First-principles data

With r2SCAN+rVV10, we obtain for CuSn3O4 (P4mm) ((001) in-plane biaxial strain of -2%) a mean atomic volume of 16 A^3/atom. With PBEsol, we obtain for W2Co3PtNi2 (Pmm2) a mean atomic volume of 12 A^3/atom. Calculations on Lu4AuCu2Ga (R-3m) with MACE-MPA-0 (machine-learned potential) yield a mean atomic volume of 21 A^3/atom. With LDA, we obtain for Zr4LiC2Bi (P-6m2) a mean atomic volume of 18 A^3/atom. Calculations on Mg5Zn3 (Cmmm) with PET-MAD-S 1.6 (machine-learned potential) yield a mean atomic volume of 18 A^3/atom. With PET-MAD-S 1.6 (machine-learned potential), we obtain for CuTlTe2 (I-42d) a mean atomic volume of 31 A^3/atom. With PET-OMat-S (machine-learned potential), we obtain for Gd2MoO6 (I-42m) (12 GPa) a mean atomic volume of 14 A^3/atom. With PBEsol, we obtain for HfZr3Si8 (Cm) (Imm2 ordering) a mean atomic volume of 16 A^3/atom. Calculations on Mg4IrPtAl2 (P-6m2) ((0001) in-plane biaxial strain of +2%) with SCAN+rVV10 yield a mean atomic volume of 18 A^3/atom. With HSE03+SOC, we obtain for BaIn6Al2 (P4/mmm) a mean atomic volume of 27 A^3/atom. With PBEsol, we obtain for VCo5Al2 (R-3m) (remark: doubtful) a mean atomic volume of 11 A^3/atom. With PBEsol, we obtain for In4SnC2Te (P-6m2) a mean atomic volume of 20 A^3/atom. With LDA, we obtain for CoNi4 (I4/mmm) a mean atomic volume of 10 A^3/atom. Calculations on Mo2Pt2Se5Te3 (Pm) with rev-vdW-DF2 yield a mean atomic volume of 23 A^3/atom. With SG4, we obtain for YGaSnSi (P4/mmm) ((110) in-plane biaxial strain of +1%) a mean atomic volume of 21 A^3/atom. With rev-vdW-DF2, we obtain for WPt2SSe5 (P3m1) a mean atomic volume of 21 A^3/atom.